Within r2SCAN meta-GGA, wurtzite GaN co-doped with Li (12.5% of cation sites) and Hf (25% of cation sites) (unstressed, disorder represented by a single Ga₃₀Hf₁₂Li₆N₄₈ quasirandom cell) (remark: not checked against measurements) is found to have a kt2 (electromechanical coupling) of 20.2 %. Within r2SCAN+rVV10, GaN (wurtzite), Y content 8.33% of cation sites ((0001)-oriented film at -3% biaxial strain, single Ga₄₄Y₄N₄₈ special quasirandom structure) (remark: not checked against measurements) is found to have a kt2 (electromechanical coupling) of 0.9 %.